When the gas-phase oxidative addition IrH(CO)3 + SiH4 → IrH2(SiH3)(CO)3 is calculated with PBE0-D3(BJ)//ωB97X-D3(BJ) (remark: the same calculation in ωB97M-V missed its lab check on transition metals' reaction enthalpies), the reaction enthalpy at 298 K is -115.7 kJ/mol.
We ran PBE0-D3(BJ) on the gas-phase reaction WOI4 → WOI3 + I (remark: not checked against measurements) and found that its reaction enthalpy at 298 K is 123.7 kJ/mol and its reaction entropy at 298 K and 1 bar is 156 J/(mol K).
We ran r2SCAN-D4//ωB97X-D3(BJ) on the formation of Ti(N(CH3)2)3(SiH3) and SiH3N(CH3)2 from Ti(N(CH3)2)4 and Si2H6 in the gas phase (remark: not checked against measurements) and found that its reaction enthalpy at 298 K is 39.4 kJ/mol.
We ran CCSD(T)//ωB97X-D3(BJ) on the gas-phase silylation reaction SiH2Cl2 + Si2Cl6 → SiHCl2SiCl3 + SiHCl3 (remark: not checked against measurements) and found that its reaction enthalpy at 298 K is 0.8 kJ/mol.
When the gas-phase reaction Ti(iBu)(NMe2)3 → TiH(NMe2)3 + Me2C=CH2 is calculated with r2SCAN-D4//PBE0-D3(BJ) (remark: not checked against measurements), the reaction enthalpy at 298 K is 104.7 kJ/mol.
We ran ωB97M-V//PBE0-D3(BJ) on the gas-phase reaction Al(CH2CHCH2)(C2H5)2 → Al(C2H5)2 + CH2CHCH2 (remark: not checked against measurements) and found that its reaction enthalpy at 298 K is 300.2 kJ/mol.
We ran r2SCAN-D4//PBE0-D3(BJ) on the gas-phase reaction WCl6 + H2 → WHCl5 + HCl (remark: not checked against measurements) and found that its reaction enthalpy at 298 K is 93.6 kJ/mol.
We ran PBE0-D3(BJ) on the gas-phase reaction PdCp(allyl) + HF → Pd(allyl)F + CpH (remark: not checked against measurements) and found that its reaction enthalpy at 298 K is 106.3 kJ/mol and its reaction entropy at 298 K and 1 bar is 42 J/(mol K).
When the gas-phase reaction CH2C(OH)CHCO → CH2CCCO + H2O is calculated with RPBE//PBE0-D3(BJ) (remark: not checked against measurements), the reaction enthalpy at 298 K is 89.3 kJ/mol.
When the gas-phase reaction HfCp2Cl2 + SiH3OH → Hf(OSiH3)Cp2Cl + HCl (second reactant: a molecular model of a lone silanol, in its smallest model; surface modeled: silica) is calculated with PW6B95-D3(BJ)//ωB97X-D3(BJ) (remark: not checked against measurements), the reaction enthalpy at 298 K is 14.1 kJ/mol.
When the gas-phase reaction Ti(NiPr2)4 → Ti(NHiPr)(NiPr2)3 + propene is calculated with r2SCAN-D4//PBE0-D3(BJ) (remark: not checked against measurements), the reaction enthalpy at 298 K is 7.5 kJ/mol.
When the gas-phase reaction Ta(NtBu)(NEtMe)3 + SiH4 → Ta(NtBu)H(NEtMe)2 + SiH3(NEtMe) is calculated with PBE0-D3(BJ) (remark: not checked against measurements), the reaction enthalpy at 298 K is 49.9 kJ/mol and the reaction entropy at 298 K and 1 bar is 55 J/(mol K).
We ran r2SCAN-D4//ωB97X-D3(BJ) on the gas-phase protolysis PtCl2(CO)2 + HN(CH3)2 → Pt(N(CH3)2)Cl(CO)2 + HCl (remark: the same calculation in ωB97M-V missed its lab check on transition metals' reaction enthalpies) and found that its reaction enthalpy at 298 K is 79.2 kJ/mol.
When the gas-phase formation of Pt(CH2CHCH2)(CH3O) and CH3CHCH2 from Pt(CH2CHCH2)2 and CH3OH by protonolysis is calculated with r2SCAN-D4//ωB97X-D3(BJ) (remark: the same calculation in ωB97M-V missed its lab check on transition metals' reaction enthalpies), the reaction enthalpy at 298 K is 55.6 kJ/mol.
We ran ωB97M-V//PBE0-D3(BJ) on the gas-phase reaction SiHCl3 → SiCl3 + H (remark: not checked against measurements) and found that its reaction enthalpy at 298 K is 387.9 kJ/mol.
We ran PBE0-D3(BJ) on the gas-phase reaction Sr(OiPr)2 → SrH(OiPr) + Me2CO (remark: not checked against measurements) and found that its reaction enthalpy at 298 K is 211.1 kJ/mol and its reaction entropy at 298 K and 1 bar is 181 J/(mol K).
We ran PBE0-D3(BJ)//ωB97X-D3(BJ) on the gas-phase reaction Ru(EtCp)2 + SiH(NH2)3 → RuH(EtCp) + Si(NH2)3(cyclo[C(CH2CH3)CHCHCHCH]) (second reactant: a molecular model of a hydride on nitride; surface modeled: silicon nitride) (remark: not checked against measurements) and found that its reaction enthalpy at 298 K is 355.9 kJ/mol.
When the gas-phase reaction CoCl2(tmeda) + SiH4 → CoHCl(tmeda) + SiH3Cl (tmeda: tetramethylethylenediamine) is calculated with ωB97M(2)//PBE0-D3(BJ) (remark: not checked against measurements), the reaction enthalpy at 298 K is 94.9 kJ/mol.
We ran ωB97M-V//PBE0-D3(BJ) on the gas-phase reaction TiCp(NMe2)3 + H2 → TiCpH(NMe2)2 + HNMe2 (remark: not checked against measurements) and found that its reaction enthalpy at 298 K is 59.1 kJ/mol, its Gibbs energy of reaction at 298 K and 1 bar is 43 kJ/mol, its Gibbs energy of reaction at 500 K and 1 bar is 31 kJ/mol and its Gibbs energy of reaction at 700 K and 1 bar is 21 kJ/mol.
When the gas-phase reaction SiH3OCH(CH2N(CH3)2)(CH3) → SiHOCH(CH2N(CH3)2)(CH3) + H2 is calculated with r2SCAN-D4//PBE0-D3(BJ) (remark: not checked against measurements), the reaction enthalpy at 298 K is 126.1 kJ/mol.
When the gas-phase reaction SiCl3N(C(CH3)(NCH3))(CH3) → SiCl3NC(CH3)(NCH3) + CH3 is calculated with r2SCAN-D4//PBE0-D3(BJ) (remark: not checked against measurements), the reaction enthalpy at 298 K is 319.4 kJ/mol.
When the gas-phase reaction CH3NCHC(CH2)OH → CH2C(OH)CHN + CH3 is calculated with ωB97M(2)//PBE0-D3(BJ), the reaction enthalpy at 298 K is 341.1 kJ/mol.
We ran PW6B95-D3(BJ)//ωB97X-D3(BJ) on the gas-phase silylation reaction Rh(CH2CHCH2)3 + SiH4 → Rh(CH2CHCH2)2(SiH3) + CH3CHCH2 (remark: not checked against measurements) and found that its reaction enthalpy at 298 K is -57.1 kJ/mol.
When the gas-phase reaction Pb(OiPr)4 → Pb(OH)(OiPr)3 + propene is calculated with ωB97M-V//PBE0-D3(BJ) (remark: not checked against measurements), the reaction enthalpy at 298 K is 69.3 kJ/mol, the Gibbs energy of reaction at 298 K and 1 bar is 7 kJ/mol, the Gibbs energy of reaction at 500 K and 1 bar is -38 kJ/mol and the Gibbs energy of reaction at 700 K and 1 bar is -83 kJ/mol.